Computed values

Within DFT (PBEsol), the (1 1 0) surface plane of BaCaZnIn intermetallic in F-43m, no. 216 (d$_{slab}$ = 5.5 Å) is found to have a mean distance to the nearest neighbour of 3.023 Å, a distance between the film's outermost nuclei of 4.138 Å and a shortest distance between two atoms of 2.899 Å.
Within HISS, a neutral Nb monovacancy (site 3 of 3) in Mo1 Nb3 S7 Se1 in R3m, no. 160 (36 atoms per supercell) is found to have a density of states within about 0.4 eV of the Fermi level of 0.398 states/eV per atom.